DFT-r2SCAN predicts that the recoil ejection of F from the surface of (100) silicon substrate, originally bare with buckled dimers in a p(2×2) pattern, that has taken up 6.8 × 10¹⁴ F atoms cm⁻² (outermost F coordinated to 1 Si of the surface, kicked straight out along the normal, lateral cell area 1.18 nm², 0 K) has a d(F–Si) for the bond to the surface before the kick of 1.61 Å and a net atomic charge from Bader analysis of the F atom about to be kicked of -0.84 e.